[r2SCAN meta-GGA] TiCr4B10 (space group P-6m2): bulk modulus = 260 GPa
[r2SCAN meta-GGA] vanadium monosulfide (space group P63/mmc): bulk modulus = 97 GPa
[r2SCAN meta-GGA] V5MnNi2 (space group P-4m2): bulk modulus = 187 GPa
[r2SCAN meta-GGA] Hf2Fe2Be15 (space group R-3m): bulk modulus = 135 GPa